Within r2SCAN meta-GGA, the vacancy-vacancy pair (V_O–V_O) in theta-Al₂O₃ (C2/m, no. 12) (ground-state configuration in each charge state) (remark: not checked against measurements) is found to have a lowest diagonal component of the elastic dipole tensor in its principal axes, for charge state +2 and a Fermi level at the valence band edge (positive if it swells the crystal) of -2.0 eV, a middle eigenvalue of the elastic dipole tensor, charge state +2, E_F at the valence band maximum (positive for lattice expansion) of 1.4 eV and a largest principal elastic dipole component, q = +2, Fermi level referenced to and set at the VBM (positive sign for lattice dilation) of 7.5 eV.
A vacancy of Ge in α-quartz GeO2 (P3121) (in its lowest form at each charge) was studied in r2SCAN meta-GGA (remark: depends on the cell's size; not checked against measurements), where its lowest principal elastic dipole moment at charge 0 (positive sign: defect expands the lattice) equals -20.4 eV, its intermediate eigenvalue of the elastic dipole tensor in charge state 0 (positive for lattice expansion) equals 2.7 eV and its P_1 in the 0 charge state (elastic dipole principal values ordered P_1 ≥ P_2 ≥ P_3, positive for dilatation of the crystal) equals 6.2 eV.
Substitutional Ti (Ti_Ru) in Ru was studied in DFT (PBEsol) (remark: this method missed its lab check), where its minimum principal component of the elastic dipole tensor (positive = expansive) equals 2.8 eV, its median of the three elastic dipole tensor eigenvalues (positive when the crystal tends to expand) equals 2.8 eV and its largest eigenvalue of the defect force-dipole tensor (positive when the defect expands the lattice) equals 5.1 eV.
Within HSE06 hybrid DFT, the O-P pair (Oᵢ–P_Si) in beta-Si₃N₄ (P6₃/m, no. 176) (ground-state configuration in each charge state) (remark: the supercell may bias an open shell's anisotropy; not checked against measurements) is found to have a lowest principal elastic dipole moment at charge 0 (positive sign: defect expands the lattice) of -9.6 eV, an intermediate eigenvalue of the elastic dipole tensor in charge state 0 (positive for lattice expansion) of 7.4 eV and a P_1 in the 0 charge state (elastic dipole principal values ordered P_1 ≥ P_2 ≥ P_3, positive for dilatation of the crystal) of 11.2 eV.
Within DD-r2SCAN, the H-C pair (Hᵢ–C_O) in monoclinic HfZrO₄ (hafnium zirconium oxide) (Pc, no. 7) (ordered alloy, ground-state structure in each charge state) (remark: not checked against measurements) is found to have a lowest diagonal component of the elastic dipole tensor in its principal axes, for charge state +1 and a Fermi level at the valence band edge (positive if it swells the crystal) of 3.3 eV, a middle eigenvalue of the elastic dipole tensor, charge state +1, E_F at the valence band maximum (positive for lattice expansion) of 8.4 eV and a largest principal elastic dipole component, q = +1, Fermi level referenced to and set at the VBM (positive sign for lattice dilation) of 16.1 eV.
Within HSE06 hybrid DFT, the O-Li pair (O_N–Li_Al) in AlN (aluminum nitride) (ground-state configuration in each charge state) (remark: not checked against measurements) is found to have a lowest diagonal component of the elastic dipole tensor in its principal axes, for charge state -1 and a Fermi level at the valence band edge (positive if it swells the crystal) of -5.3 eV, a middle eigenvalue of the elastic dipole tensor, charge state -1, E_F at the valence band maximum (positive for lattice expansion) of 5.7 eV and a largest principal elastic dipole component, q = -1, Fermi level referenced to and set at the VBM (positive sign for lattice dilation) of 7.1 eV.
As on C's site next to a vacancy of C in C (Fd-3m) (in the lowest form on its migration path) was studied in HSE06 hybrid DFT (remark: depends on the cell's size; a rival form or path lies close; the same calculation in r2SCAN missed its lab check), where its lowest diagonal component of the elastic dipole tensor in its principal axes, for charge state -1 and a Fermi level at the valence band edge (positive if it swells the crystal) equals -20.2 eV, its middle eigenvalue of the elastic dipole tensor, charge state -1, E_F at the valence band maximum (positive for lattice expansion) equals 31.7 eV and its largest principal elastic dipole component, q = -1, Fermi level referenced to and set at the VBM (positive sign for lattice dilation) equals 31.7 eV.
Within RPBE, the C interstitial (Cᵢ) in Nb (lowest-energy structure on the migration pathway) (remark: the same calculation in PBEsol missed its lab check) is found to have a minimum principal component of the elastic dipole tensor (positive = expansive) of 6.8 eV, a median of the three elastic dipole tensor eigenvalues (positive when the crystal tends to expand) of 6.8 eV and a largest eigenvalue of the defect force-dipole tensor (positive when the defect expands the lattice) of 14.1 eV.
Within r2SCAN meta-GGA, a vacancy of Ga next to a vacancy of P in zinc-blende GaP (F-43m) (in its lowest form at each charge) (remark: not checked against measurements) is found to have a lowest diagonal component of the elastic dipole tensor in its principal axes, for charge state -2 and a Fermi level at the valence band edge (positive if it swells the crystal) of -17.6 eV, a middle eigenvalue of the elastic dipole tensor, charge state -2, E_F at the valence band maximum (positive for lattice expansion) of -9.1 eV and a largest principal elastic dipole component, q = -2, Fermi level referenced to and set at the VBM (positive sign for lattice dilation) of -8.9 eV.
Within RPBE, the vacancy-Mo pair (V_Ni–Mo_Ni) in B31 NiSi (lowest-energy structure on the migration pathway) (remark: a rival form or path lies close; not checked against measurements) is found to have a minimum principal component of the elastic dipole tensor (positive = expansive) of -3.5 eV, a median of the three elastic dipole tensor eigenvalues (positive when the crystal tends to expand) of 0.5 eV and a largest eigenvalue of the defect force-dipole tensor (positive when the defect expands the lattice) of 7.3 eV.
Within HSE06 hybrid DFT, the Ge interstitial (Geᵢ) in c-In₂O₃ (lowest-energy structure on the migration pathway) (remark: depends on the cell's size; a rival form or path lies close; not checked against measurements) is found to have a lowest diagonal component of the elastic dipole tensor in its principal axes, for charge state +4 and a Fermi level at the valence band edge (positive if it swells the crystal) of 26.8 eV, a middle eigenvalue of the elastic dipole tensor, charge state +4, E_F at the valence band maximum (positive for lattice expansion) of 29.9 eV and a largest principal elastic dipole component, q = +4, Fermi level referenced to and set at the VBM (positive sign for lattice dilation) of 34.5 eV.
The H-B pair (Hᵢ–B_Si) in alpha-quartz SiO₂ (P3₂21, no. 154) (ground-state configuration in each charge state) was studied in DD-r2SCAN (remark: not checked against measurements), where its lowest principal elastic dipole moment at charge 0 (positive sign: defect expands the lattice) equals -3.5 eV, its intermediate eigenvalue of the elastic dipole tensor in charge state 0 (positive for lattice expansion) equals -3.0 eV and its P_1 in the 0 charge state (elastic dipole principal values ordered P_1 ≥ P_2 ≥ P_3, positive for dilatation of the crystal) equals 2.9 eV.
The O interstitial (Oᵢ) in GaN (gallium nitride) (ground-state configuration in each charge state) was studied in DD-r2SCAN (remark: not checked against measurements), where its lowest principal elastic dipole moment at charge 0 (positive sign: defect expands the lattice) equals 7.5 eV, its intermediate eigenvalue of the elastic dipole tensor in charge state 0 (positive for lattice expansion) equals 13.1 eV and its P_1 in the 0 charge state (elastic dipole principal values ordered P_1 ≥ P_2 ≥ P_3, positive for dilatation of the crystal) equals 19.5 eV.
The Li-Li pair (Li_Zn–Li_Zn) in monoclinic InGaZnO₄ (indium gallium zinc oxide) (P2/m, no. 10) (cation-ordered phase, lowest-total-energy configuration at each defect charge) was studied in HSE06 hybrid DFT (remark: the supercell may bias an open shell's anisotropy; not checked against measurements), where its lowest diagonal component of the elastic dipole tensor in its principal axes, for charge state -1 and a Fermi level at the valence band edge (positive if it swells the crystal) equals -5.8 eV, its middle eigenvalue of the elastic dipole tensor, charge state -1, E_F at the valence band maximum (positive for lattice expansion) equals -2.9 eV and its largest principal elastic dipole component, q = -1, Fermi level referenced to and set at the VBM (positive sign for lattice dilation) equals -2.2 eV.
Si-site Pd (Pd_Si) in zincblende SiGe (ordered alloy, ground-state structure in each charge state) was studied in DD-r2SCAN (remark: the same atoms are lower as another defect; the spin is unsure; not checked against measurements), where its lowest principal elastic dipole moment at charge 0 (positive sign: defect expands the lattice) equals -4.2 eV, its intermediate eigenvalue of the elastic dipole tensor in charge state 0 (positive for lattice expansion) equals -4.2 eV and its P_1 in the 0 charge state (elastic dipole principal values ordered P_1 ≥ P_2 ≥ P_3, positive for dilatation of the crystal) equals 9.4 eV.
Within DFT (PBEsol), Nb on Mo's site in alpha-MoSi2 (I4/mmm) (remark: not checked against measurements) is found to have a minimum principal component of the elastic dipole tensor (positive = expansive) of 2.8 eV, a median of the three elastic dipole tensor eigenvalues (positive when the crystal tends to expand) of 2.8 eV and a largest eigenvalue of the defect force-dipole tensor (positive when the defect expands the lattice) of 7.5 eV.
The H-F pair (Hᵢ–Fᵢ) in cubic CaF₂ (ground-state configuration in each charge state) was studied in r2SCAN meta-GGA (remark: the supercell may bias an open shell's anisotropy; not checked against measurements), where its lowest diagonal component of the elastic dipole tensor in its principal axes, for charge state +1 and a Fermi level at the valence band edge (positive if it swells the crystal) equals 4.6 eV, its middle eigenvalue of the elastic dipole tensor, charge state +1, E_F at the valence band maximum (positive for lattice expansion) equals 7.3 eV and its largest principal elastic dipole component, q = +1, Fermi level referenced to and set at the VBM (positive sign for lattice dilation) equals 11.0 eV.
Within RPBE, Mo on Cu's site in theta-CuAl2 (I4/mcm) (remark: not checked against measurements) is found to have a minimum principal component of the elastic dipole tensor (positive = expansive) of 4.4 eV, a median of the three elastic dipole tensor eigenvalues (positive when the crystal tends to expand) of 5.5 eV and a largest eigenvalue of the defect force-dipole tensor (positive when the defect expands the lattice) of 5.5 eV.
Within DFT (PBEsol), Co-site Ta (Ta_Co) in CaF2-type CoSi₂ (remark: not checked against measurements) is found to have a minimum principal component of the elastic dipole tensor (positive = expansive) of 3.6 eV, a median of the three elastic dipole tensor eigenvalues (positive when the crystal tends to expand) of 21.0 eV and a largest eigenvalue of the defect force-dipole tensor (positive when the defect expands the lattice) of 21.0 eV.
Within DFT (PBEsol), interstitial Mn in 4H-SiC (P63mc) (in the lowest form on its migration path) (remark: the supercell may bias an open shell's anisotropy; not checked against measurements) is found to have a lowest diagonal component of the elastic dipole tensor in its principal axes, for charge state +2 and a Fermi level at the valence band edge (positive if it swells the crystal) of 9.8 eV, a middle eigenvalue of the elastic dipole tensor, charge state +2, E_F at the valence band maximum (positive for lattice expansion) of 18.9 eV and a largest principal elastic dipole component, q = +2, Fermi level referenced to and set at the VBM (positive sign for lattice dilation) of 18.9 eV.
The H-vacancy pair (Hᵢ–V_Ga) in CuAu-type InGaAs₂ (ordered alloy, ground-state structure in each charge state) was studied in DD-r2SCAN (remark: not checked against measurements), where its lowest diagonal component of the elastic dipole tensor in its principal axes, for charge state -2 and a Fermi level at the valence band edge (positive if it swells the crystal) equals -3.7 eV, its middle eigenvalue of the elastic dipole tensor, charge state -2, E_F at the valence band maximum (positive for lattice expansion) equals -3.1 eV and its largest principal elastic dipole component, q = -2, Fermi level referenced to and set at the VBM (positive sign for lattice dilation) equals -0.2 eV.
O-site P (P_O) in beta-Ga₂O₃ (ground-state configuration in each charge state) was studied in r2SCAN meta-GGA (remark: not checked against measurements), where its lowest diagonal component of the elastic dipole tensor in its principal axes, for charge state +1 and a Fermi level at the valence band edge (positive if it swells the crystal) equals 7.3 eV, its middle eigenvalue of the elastic dipole tensor, charge state +1, E_F at the valence band maximum (positive for lattice expansion) equals 20.8 eV and its largest principal elastic dipole component, q = +1, Fermi level referenced to and set at the VBM (positive sign for lattice dilation) equals 22.2 eV.
Within HSE06 hybrid DFT, C on O's site next to Ti on Hf's site in HfO2 (Pca21) (in its lowest form at each charge) (remark: not checked against measurements) is found to have a lowest diagonal component of the elastic dipole tensor in its principal axes, for charge state +2 and a Fermi level at the valence band edge (positive if it swells the crystal) of -6.1 eV, a middle eigenvalue of the elastic dipole tensor, charge state +2, E_F at the valence band maximum (positive for lattice expansion) of 0.5 eV and a largest principal elastic dipole component, q = +2, Fermi level referenced to and set at the VBM (positive sign for lattice dilation) of 5.8 eV.
Within HSE06 hybrid DFT, the Ru interstitial (Ruᵢ) in cubic BN (lowest-energy structure on the migration pathway) (remark: a rival form or path lies close; not checked against measurements) is found to have a lowest diagonal component of the elastic dipole tensor in its principal axes, for charge state +1 and a Fermi level at the valence band edge (positive if it swells the crystal) of 32.7 eV, a middle eigenvalue of the elastic dipole tensor, charge state +1, E_F at the valence band maximum (positive for lattice expansion) of 59.6 eV and a largest principal elastic dipole component, q = +1, Fermi level referenced to and set at the VBM (positive sign for lattice dilation) of 82.3 eV.
Within DD-r2SCAN, Cl on O's site next to interstitial H in monoclinic ZrO2 (P21/c) (in its lowest form at each charge) (remark: not checked against measurements) is found to have a lowest diagonal component of the elastic dipole tensor in its principal axes, for charge state +2 and a Fermi level at the valence band edge (positive if it swells the crystal) of -1.4 eV, a middle eigenvalue of the elastic dipole tensor, charge state +2, E_F at the valence band maximum (positive for lattice expansion) of 5.7 eV and a largest principal elastic dipole component, q = +2, Fermi level referenced to and set at the VBM (positive sign for lattice dilation) of 22.2 eV.
The vacancy-O pair (V_In–O_P) in InP (indium phosphide) (ground-state configuration in each charge state) was studied in DD-r2SCAN, where its lowest diagonal component of the elastic dipole tensor in its principal axes, for charge state -2 and a Fermi level at the valence band edge (positive if it swells the crystal) equals -16.8 eV, its middle eigenvalue of the elastic dipole tensor, charge state -2, E_F at the valence band maximum (positive for lattice expansion) equals -16.8 eV and its largest principal elastic dipole component, q = -2, Fermi level referenced to and set at the VBM (positive sign for lattice dilation) equals -10.2 eV.
A vacancy of Si next to interstitial H in diamond cubic Si (Fd-3m) (in its lowest form at each charge) was studied in HSE06 hybrid DFT, where its lowest principal elastic dipole moment at charge 0 (positive sign: defect expands the lattice) equals -18.9 eV, its intermediate eigenvalue of the elastic dipole tensor in charge state 0 (positive for lattice expansion) equals -2.0 eV and its P_1 in the 0 charge state (elastic dipole principal values ordered P_1 ≥ P_2 ≥ P_3, positive for dilatation of the crystal) equals 3.2 eV.
Within HSE06 hybrid DFT, Ti on La's site in hexagonal La2O3 (P-3m1) (in its lowest form at each charge) (remark: the supercell may bias an open shell's anisotropy; not checked against measurements) is found to have a lowest diagonal component of the elastic dipole tensor in its principal axes, for charge state +2 and a Fermi level at the valence band edge (positive if it swells the crystal) of -5.2 eV, a middle eigenvalue of the elastic dipole tensor, charge state +2, E_F at the valence band maximum (positive for lattice expansion) of -3.4 eV and a largest principal elastic dipole component, q = +2, Fermi level referenced to and set at the VBM (positive sign for lattice dilation) of 5.5 eV.
The H-B pair (Hᵢ–B_Si) in zircon-type HfSiO₄ (ground-state configuration in each charge state) was studied in DD-r2SCAN (remark: not checked against measurements), where its lowest principal elastic dipole moment at charge 0 (positive sign: defect expands the lattice) equals -10.1 eV, its intermediate eigenvalue of the elastic dipole tensor in charge state 0 (positive for lattice expansion) equals -6.4 eV and its P_1 in the 0 charge state (elastic dipole principal values ordered P_1 ≥ P_2 ≥ P_3, positive for dilatation of the crystal) equals 3.7 eV.
The vacancy-Sn pair (V_Al–Sn_Al) in Al (lowest-energy structure on the migration pathway) was studied in r2SCAN meta-GGA (remark: the same calculation in PBEsol missed its lab check), where its minimum principal component of the elastic dipole tensor (positive = expansive) equals 1.9 eV, its median of the three elastic dipole tensor eigenvalues (positive when the crystal tends to expand) equals 4.2 eV and its largest eigenvalue of the defect force-dipole tensor (positive when the defect expands the lattice) equals 4.3 eV.
Zn-site Ru (Ru_Zn) in ZnO (zinc oxide) (ground-state configuration in each charge state) was studied in HSEsol (remark: not checked against measurements), where its lowest diagonal component of the elastic dipole tensor in its principal axes, for charge state +1 and a Fermi level at the valence band edge (positive if it swells the crystal) equals 6.8 eV, its middle eigenvalue of the elastic dipole tensor, charge state +1, E_F at the valence band maximum (positive for lattice expansion) equals 8.1 eV and its largest principal elastic dipole component, q = +1, Fermi level referenced to and set at the VBM (positive sign for lattice dilation) equals 8.1 eV.
Within DD-r2SCAN, Mg-site Fe (Fe_Mg) in MgO (magnesium oxide) (ground-state configuration in each charge state) (remark: the supercell may bias an open shell's anisotropy; not checked against measurements) is found to have a lowest principal elastic dipole moment at charge 0 (positive sign: defect expands the lattice) of 1.0 eV, an intermediate eigenvalue of the elastic dipole tensor in charge state 0 (positive for lattice expansion) of 3.1 eV and a P_1 in the 0 charge state (elastic dipole principal values ordered P_1 ≥ P_2 ≥ P_3, positive for dilatation of the crystal) of 3.1 eV.